DFT results

Formula	Space group	Method	ω$_{LO}$,max [cm-1]
rhombohedral LaSc(BO$_{3}$)$_{2}$	R$\bar{3}$, no. 148	r²SCAN	1372
Ca2Zr7O16	R-3	r²SCAN	746